DFT results

r2SCAN gives Au₂Pd₃Ta in Cmmm a field gradient Vzz (Au) of -7.15 ×10²¹ V/m² and a field gradient's asymmetry (Au) of 0.94. r2SCAN predicts that Ta6FeAl in Pm-3 has a Curie Weiss temperature of -337 K.